Simulation summary

* N occupying the oxygen site in a-In₂O₃, at an O site originally bonded to In at 2.15 Å, In at 2.17 Å, In at 2.20 Å, In at 2.33 Å, Fermi level at the conduction band minimum, against ½N2 and ½O2: DD-PBE0 (remark: a learned potential made the glass; not checked against measurements, and a related check on crystals missed; a single hole may be bound too weakly; one site in one model) formation energy of the defect in the 0 charge state 4.61 eV
* sinoite (disilicon dinitride oxide), B atom occupying a Si lattice site: r²SCAN unpaired electron count at charge 0 1, unpaired electron count at charge -1 0.0